DFT results

When the complex formed by substitutional B on the Si site and interstitial K in alpha-quartz silicon dioxide [P3221, no. 154] (charge 0, C1 symmetry) is calculated with HSE06 at r²SCAN's lattice (remark: the structure may be metastable in r2SCAN), the average B–O bond length over 2 bonds to the defect B is 1.430 Å. We ran transition-state theory on ωB97M-V//PBE0-D3(BJ) on the gas-phase reaction Ti(NEtMe)4 → Ti(NHMe)(NEtMe)3 + C2H4 (remark: not checked against measurements) and found that its log10 of the high-pressure-limit unimolecular rate constant k∞ in s⁻¹ at 200 °C is -17.4, its log10 of the high-pressure-limit unimolecular rate constant k∞ in s⁻¹ at 300 °C is -12.1 and its log10 of the high-pressure-limit unimolecular rate constant k∞ in s⁻¹ at 400 °C is -8.3. We ran r²SCAN ΔSCF on r²SCAN+rVV10 geometries on bare non-crystalline InGaZnO4 (remark: its lab check passed, but had no case like this; one small patch, and a learned potential made the glass) and found that its BE(O 1s) relative to E_vac for interior atoms ~5 Å beneath the surface (single-line experimental calibration) is 536.04 eV. When the elementary step *Ru(CH3C(O)CHC(CH2)O)(acac) → *Ru(acac) + *CH3C(O)CHC(CH2)O over Ru(10-15) (acac: acetylacetonate) is calculated with r²SCAN+rVV10//rev-vdW-DF2 (remark: the same calculation in rev-vdW-DF2 missed its lab check), the activation barrier relative to the adsorbed reactant is 1.09 eV. We ran transition-state theory on optB88-vdW//r²SCAN+rVV10 on the reaction Ru(EtCp)2 → Ru(EtCp)* + EtCp* (Ru(EtCp)2 = bis(ethylcyclopentadienyl)ruthenium) at a full inhibitor layer of butanethiol (bound by BuSH → C4H9S* + ½ H2; 5.9 per nm²), less one molecule per cell, on clean (110) surface of molybdenum (1.54 nm² cell, gas at 10 Pa) (remark: not checked against measurements; from a constrained structure, not a true saddle; the inhibitors move aside, over an unknown barrier; the top may be a constrained point on the way into the layer; with estimated vibrations) and found that its common logarithm of the forward reaction rate coefficient (per second, from the adsorbed state) at 250 °C is -18.2.